DFT (r2SCAN) predicts that Ti3Ni2IrAl3 (space group #189) has a mean Bader charge on titanium atoms of 1.29 e, a mean Bader charge on nickel atoms of -2.13 e, a mean Bader charge on iridium atoms of -3.60 e and a mean Bader charge on aluminum atoms of 1.33 e.

r2SCAN+U predicts that Ca3Cr2O7 (space group #139) has a mean Bader charge on calcium atoms of 1.61 e, a mean Bader charge on chromium atoms of 2.08 e and a mean Bader charge on oxygen atoms of -1.28 e.

DFT (r2SCAN) predicts that NaYbIrH6 (space group #216) has a mean Bader charge on sodium atoms of 0.85 e, a mean Bader charge on ytterbium atoms of 1.56 e, a mean Bader charge on iridium atoms of -0.09 e and a mean Bader charge on hydrogen atoms of -0.39 e.

DFT (r2SCAN) gives HfTaCu (space group #129) a mean Bader charge on hafnium atoms of 1.12 e, a mean Bader charge on tantalum atoms of -0.38 e and a mean Bader charge on copper atoms of -0.74 e.

DFT (r2SCAN) predicts that V4Al41 (space group #216) has a mean Bader charge on vanadium atoms of -0.44 e and a mean Bader charge on aluminum atoms of 0.04 e.

r2SCAN+U predicts that Tl2ZnNp3O12 (space group P-1) has a mean Bader charge on thallium atoms of 0.85 e, a mean Bader charge on zinc atoms of 1.47 e, a mean Bader charge on neptunium atoms of 2.94 e and a mean Bader charge on oxygen atoms of -1.00 e.

DFT (r2SCAN) predicts that TaNb2W5 (space group #139) has a mean Bader charge on tantalum atoms of 0.74 e, a mean Bader charge on niobium atoms of 0.71 e and a mean Bader charge on tungsten atoms of -0.43 e.

DFT (r2SCAN) predicts that TaIrSi (space group P21/m) has a mean Bader charge on tantalum atoms of 1.42 e, a mean Bader charge on iridium atoms of -1.74 e and a mean Bader charge on silicon atoms of 0.32 e.